Tl3Pu2O7 (Cmmm); r2SCAN+rVV10; volume per atom 16.7 A^3/atom